Calculated properties

1. trigonal FrInBr3 (P-3, #147): r²SCAN+rVV10 average QTAIM atomic volume of Fr 44.0 Å³, average QTAIM atomic volume of In 22.0 Å³, average QTAIM atomic volume of Br 42.2 Å³
2. orthorhombic K4Mg2SnGe (Amm2, #38): r2SCAN average QTAIM atomic volume of K 26.6 Å³, average QTAIM atomic volume of Mg 19.1 Å³, average QTAIM atomic volume of Sn 80.3 Å³, average QTAIM atomic volume of Ge 71.7 Å³
3. orthorhombic Ta3Ru (Immm, #71): r2SCAN average QTAIM atomic volume of Ta 15.9 Å³, average QTAIM atomic volume of Ru 19.5 Å³
4. monoclinic CsS2IO8 (C2/m, #12): r2SCAN average QTAIM atomic volume of Cs 36.0 Å³, average QTAIM atomic volume of S 3.8 Å³, average QTAIM atomic volume of I 26.0 Å³, average QTAIM atomic volume of O 17.2 Å³
5. Y3Pt4Ge4 (Immm): r2SCAN average QTAIM atomic volume of Y 14.7 Å³, average QTAIM atomic volume of Pt 22.0 Å³, average QTAIM atomic volume of Ge 18.1 Å³
6. trigonal ZnMnSe2 (P3m1, #156): r2SCAN average QTAIM atomic volume of Zn 14.9 Å³, average QTAIM atomic volume of Mn 15.1 Å³, average QTAIM atomic volume of Se 32.8 Å³
7. pyrochlore-type Sc2Si2O7: r2SCAN average QTAIM atomic volume of Sc 8.2 Å³, average QTAIM atomic volume of Si 2.5 Å³, average QTAIM atomic volume of O 11.2 Å³
8. orthorhombic Zr3Pt3ZnAl2 (Amm2, #38): r2SCAN average QTAIM atomic volume of Zr 13.7 Å³, average QTAIM atomic volume of Pt 28.8 Å³, average QTAIM atomic volume of Zn 14.7 Å³, average QTAIM atomic volume of Al 8.1 Å³
9. triclinic AgOsOCl4 (P-1, #2): r²SCAN+rVV10 average QTAIM atomic volume of Ag 18.4 Å³, average QTAIM atomic volume of Os 12.4 Å³, average QTAIM atomic volume of O 11.6 Å³, average QTAIM atomic volume of Cl 27.3 Å³
10. Ba3Ni (Cmcm): r²SCAN+rVV10 average QTAIM atomic volume of Ba 44.4 Å³, average QTAIM atomic volume of Ni 38.2 Å³
11. orthorhombic Sr2Pd4Bi3 (Cmce, #64): r2SCAN average QTAIM atomic volume of Sr 19.5 Å³, average QTAIM atomic volume of Pd 22.9 Å³, average QTAIM atomic volume of Bi 27.8 Å³
12. monoclinic TiNb6Mn2 (C2/m, #12): r2SCAN average QTAIM atomic volume of Ti 11.9 Å³, average QTAIM atomic volume of Nb 17.8 Å³, average QTAIM atomic volume of Mn 16.6 Å³